Q: What does HSE06 give for the Wᵢ defect in α-MoO₃ (No. 62) (each chemical potential set to the energy per atom of the pure element) (remark: a lower state may be missing; an unsure finite-size correction; a hybrid suits this metal reservoir poorly; not checked against measurements)?
A: The defect formation energy of the +6 charge state for E_F at the valence band edge is -13.90 eV.

Q: What does r2SCAN with half a core hole give for an O atom (of a hydroxyl; neighbours In at 2.18 Å (which has 6 O), In at 2.25 Å (6 O); H at 0.967 Å; 0.97 Å from the defect) at interstitial H (charge +1; as a hydroxyl; nearest metals In at 2.7 Å, In at 2.8 Å, In at 3.0 Å, Ga at 3.2 Å and Ga at 3.3 Å) in underdense amorphous InGaZnO₄ of density 5.53 g/cm³ (remark: such values missed their lab check; a learned potential made the glass; includes a lasting rearrangement of the glass)?
A: The E_onset(with defect) − E_onset(without defect) for the same atom's O K-edge absorption is 1.75 eV and the shift in the center of gravity of the O K-edge absorption relative to the same atom without the defect is 1.13 eV.